Calculated properties

compound & symmetry & system & functional & ¹⁴N isotropic hyperfine coupling constant [MHz] & dipolar hyperfine coupling T of ¹⁴N (A∥ = A_iso + 2T) [MHz] & ¹⁴N NQCC [MHz] & net spin within the atom's Voronoi cell [electrons] \\
\hline
wurtzite AlN & P63mc & Zn on Al's site next to a vacancy of Al, charge -1, spin 3/2, about Cs symmetry, nucleus: N with 3 Al at 1.86 to 1.89 Å, 3.49 Å from the atom with the most spin, mean of 2 alike & PBEsol on HSE06 geometries & 7.03 & 9.56 & 4.10 & 0.641 \\